First-principles data

- (100)-(2×1) Si0.5Ge0.5 with one Cl on each dimer atom, etch step Cl2(g) → 2 Cl (together on the site's own Si), with the surface's Ge-Si (the named bond) and Si-Cl parted, and Ge-Cl formed (the first reaction of Cl2 near the Si-Ge back bond of (*Ge)(*Si)SiCl2; once the site has reacted with 1 Cl2), surface area of 1.22 nm² per cell: r2SCAN+rVV10 (remark: includes the strain of a crowded layer; one random arrangement of the alloy) Cl-Cl distance at the transition state, a bond that the reaction breaks 2.11 Å, ω_imag at the TS, lower bound on its absolute value 86 cm⁻¹